First-principles data

Calculations on Ge₃HfTi₂O₉ in P4/mmm with MACE-MPA-0 (machine-learned potential) yield a formation enthalpy of -2.2 eV/atom.
Calculations on rock-salt CsBr in Fm-3m with WC yield a formation enthalpy of -2.1 eV/atom. In experiments on CsBr (CsCl type, Pm-3m), the formation enthalpy is -94.3 kcal/mol (298 K).
Calculations on ZrTi3Si4 in Pm with GGA-PBEsol yield a formation enthalpy of -0.9 eV/atom.
With SevenNet-l3i5 (machine-learned potential), we obtain for Zn₃Ge₃P₄F₄ in Imm2 a formation enthalpy of -0.8 eV/atom.
With MACE-MPA-0 (machine-learned potential), we obtain for HfPt₂SeTe₅ in P3m1 (remark: doubtful: it includes the strain energy of another functional's geometry) a formation enthalpy of -0.6 eV/atom.
With GGA-PBEsol, we obtain for ordered ScGa₀.₅Al₀.₅O₃ in R3 a formation enthalpy of -3.0 eV/atom.
With MACE-MPA-0 (machine-learned potential), we obtain for Ba₂SrPBi in P4/mmm a formation enthalpy of -0.9 eV/atom.
Calculations on MgGeSi₂P₄ in I-4 with GGA-PBEsol yield a formation enthalpy of -0.1 eV/atom.
With PBE+D3(BJ), we obtain for LiGaNCl in R3m a formation enthalpy of -0.9 eV/atom.
Calculations on NbPt2Si3 in Pmc21 with PET-OMat-S (machine-learned potential) yield a formation enthalpy of -0.6 eV/atom.
With rev-vdW-DF2, we obtain for MnPTe3 in C2 a formation enthalpy of 0.0 eV/atom.
With GGA-PBE, we obtain for ordered Ge₀.₂₅Si₀.₇₅O₂ in Immm a formation enthalpy of -2.3 eV/atom.